## bare Cu(110) surface, reaction Ru(tmm)(CO)3 → Ru(tmm)(CO)2* + CO* (Ru(tmm)(CO)3 = tricarbonyl(trimethylenemethane)ruthenium), surface cell area 1.08 nm², p = 10 Pa
transition-state theory on r2SCAN+rVV10 results
remark: this method missed its lab check on sticking probabilities; a higher saddle may lie on the way; the adsorbed molecule has a nearly broken bond; with estimated vibrations
log10 of the pre-exponential factor for the reaction from the adsorbed state in s⁻¹ at 250 °C: 13.7
log10 k_fwd (k_fwd in s⁻¹, adsorbed reactant) at 250 °C: 5.6

## bare TiN(100), reaction [C6H6N]* + RuCpEt(CO)2 → [C6H6N]Ru(C5H5)Et(CO)* + CO (RuCpEt(CO)2 = dicarbonyl(cyclopentadienyl)(ethyl)ruthenium) at a full inhibitor layer of aniline (bound by aniline → C6H6N* + ½ H2; 4.5 per nm²), less one molecule per cell,, 1.78 nm² cell, gas at 10 Pa
transition-state theory on rev-vdW-DF2//r2SCAN+rVV10 results
remark: not checked against measurements; from a constrained structure, not a true saddle; with estimated vibrations
log10 k_fwd (k_fwd in s⁻¹, adsorbed reactant) at 250 °C: -19.2

## amorphous HfO2 with 6.7 OH per nm², reaction [C6H6N]* + Hf(OiPr)4 → OiPr* + [C6H6N]Hf(OiPr)3 (Hf(OiPr)4 = tetraisopropoxohafnium) at a full inhibitor layer of aniline (bound by aniline + OH* → C6H6N* + H2O; 4.2 per nm²), 1.19 nm² cell
ωB97M-V//r2SCAN+rVV10 results
remark: not checked against measurements; crowded by its periodic images; from a constrained structure, not a true saddle; one patch of a glass that a learned potential made
E_a from the adsorbed state: 1.33 eV

## amorphous SiO2 surface with an OH density of 4.1 nm⁻², reaction [C7H5O2]* + HfCl4 → Cl* + [C7H5O2]HfCl3 at a full inhibitor layer of benzoic acid (bound by PhCOOH + OH* → C7H5O2* + H2O; 3.4 per nm²), surface cell area 1.45 nm², p = 10 Pa
transition-state theory on ωB97M-V//r2SCAN+rVV10 results
remark: not checked against measurements; an unconfirmed saddle; one patch of a glass that a learned potential made; the slab has a lower form; with estimated vibrations
E_a(from adsorbed state, 250 °C) in the Arrhenius rate law: 1.36 eV
log10 k_fwd (k_fwd in s⁻¹, adsorbed reactant) at 250 °C: 0.0
log10(k_rev/s⁻¹) at 250 °C: 5.8
log10 of the fraction of impinging molecules that react at 250 °C: -7.1

## bare W(110) surface, reaction MoCl5 → MoCl4* + Cl* at a full inhibitor layer of butylsilane (bound by SiH3(nBu) → SiC4H11* + ½ H2; 4.7 per nm²), 1.48 nm² surface unit cell
r2SCAN+rVV10 results
remark: other bonds change too; the inhibitors move aside, over an unknown barrier
interatomic distance between the reacting molybdenum and chlorine atoms at the transition state: 3.39 Å
interatomic distance between the reacting molybdenum and tungsten atoms at the transition state: 2.86 Å
interatomic distance between the reacting chlorine and tungsten atoms at the transition state: 2.39 Å

## bare Mo(110) surface, Mo(CO)6 adsorbed on a full inhibitor layer of 3-hexyne (bound by hexyne → C6H9* + ½ H2; 3.3 per nm²), less one molecule per cell,, surface cell area 1.54 nm², p = 10 Pa
transition-state theory on r2SCAN+rVV10 results
remark: not checked against measurements; with estimated vibrations
log₁₀ of the equilibrium fractional surface coverage of the undissociated molecule at 250 °C, reactions excluded: -10.4

## bare Ru(0001) surface, bis(acetylacetonato)dioxomolybdenum adsorbed, 1.57 nm² surface unit cell
rev-vdW-DF2//r2SCAN+rVV10 results
remark: this method missed its lab check on desorption; a bond of the adsorbed molecule is much longer than in the gas
molecular adsorption energy, E(surface + molecule) − E(surface) − E(molecule): -3.20 eV

## bare Co(0001) surface, reaction C4H10O3P* + H2O → BuPO3H2 + OH* at a full inhibitor layer of butylphosphonic acid (bound by BuPO3H2 → PC4H10O3* + ½ H2; 5.4 per nm²), surface cell area 1.47 nm², p = 10 Pa
transition-state theory on rev-vdW-DF2//r2SCAN+rVV10 results
remark: r2SCAN+rVV10 missed its lab check on layers' densities and losses; a lower path may exist; a structure isn't fully relaxed
E_a(from adsorbed state, 250 °C) in the Arrhenius rate law: 0.85 eV
log10 k_fwd (k_fwd in s⁻¹, adsorbed reactant) at 250 °C: 4.8
log10(k_rev/s⁻¹) at 250 °C: 9.1
log10 of the fraction of impinging molecules that react at 250 °C: -13.2

## hydroxylated monoclinic ZrO2(-111), with 4.5 bridging OH per nm², (1,3-cyclohexadiene)(p-cymene)ruthenium adsorbed, 1.33 nm² cell
transition-state theory on rev-vdW-DF2//r2SCAN+rVV10 results
remark: not checked against measurements
Arrhenius activation energy E_a,des for desorption of the intact molecule, T = 250 °C: 0.83 eV
log10 of the molecular desorption rate constant in s⁻¹ at 150 °C: 8.8
log10 of the molecular desorption rate constant in s⁻¹ at 250 °C: 10.7
log10 of the molecular desorption rate constant in s⁻¹ at 350 °C: 12.0
log10 of the molecular desorption rate constant in s⁻¹ at 450 °C: 12.9